Simulation summary

amorphous SiO2 with 4.1 OH per nm², reaction O-H* + SiMe3(NMe2) → O-SiMe3* + HNMe2 (SiMe3(NMe2) = (dimethylamino)trimethylsilane), 1.45 nm² cell, gas at 10 Pa by transition-state theory on ωB97M-V//r²SCAN+rVV10 (remark: r2SCAN+rVV10 missed its lab check on sticking probabilities; one patch of a glass that a learned potential made; the saddle may be that of another motion; the slab has a lower form) → Arrhenius activation energy of the reaction from the adsorbed state at 250 °C 0.61 eV, log10[k(250 °C)/s⁻¹] for the adsorbed precursor state reacting 5.5, log10(k_−1/s⁻¹) for the reverse step at 250 °C 0.4, log10 of the reactive sticking probability at 250 °C -3.6
amorphous Si3N4 with 4.3 NH2 and 4.3 NH per nm², carrying the product of Mo(CO)6 → Mo(CO)5* + CO, reaction Mo(CO)5* + H2 → Mo(CO)5(H2) (which leaves the surface), 1.16 nm² surface unit cell, gas-phase pressure of 10 Pa by transition-state theory on rev-vdW-DF2//r²SCAN+rVV10 (remark: not checked against measurements; its edge-sharing tetrahedra may be unusually reactive; one patch of a glass that a learned potential made; the slab has a lower form) → Arrhenius activation energy of the reaction from the adsorbed state at 250 °C 1.01 eV, log10[k(250 °C)/s⁻¹] for the adsorbed precursor state reacting 2.0, log10(k_−1/s⁻¹) for the reverse step at 250 °C 9.3, log10 of the reactive sticking probability at 250 °C -10.8
clean ruthenium (0001) surface, reaction [C6H17NSi2]H* + Hf(NMe2)4 → [C6H17NSi2]Hf(NMe2)3* + HNMe2 (Hf(NMe2)4 = tetrakis(dimethylamido)hafnium) at a full inhibitor layer of hexamethyldisilazane (bound by SiMe3(NHSiMe3) → Si2C6H18N* + ½ H2; 1.9 per nm²), 1.57 nm² surface unit cell, gas-phase pressure of 10 Pa by transition-state theory on optB88-vdW//r²SCAN+rVV10 (remark: not checked against measurements; other bonds change too; with estimated vibrations) → Arrhenius activation energy of the reaction from the adsorbed state at 250 °C 0.38 eV, log10[k(250 °C)/s⁻¹] for the adsorbed precursor state reacting 4.9, log10(k_−1/s⁻¹) for the reverse step at 250 °C 4.4, Arrhenius-form activation energy for release of the gaseous product from the surface at 250 °C 0.91 eV, log10 of the rate coefficient for desorption of the gaseous product in s⁻¹ at 250 °C 9.3, log10 of the reactive sticking probability at 250 °C -7.3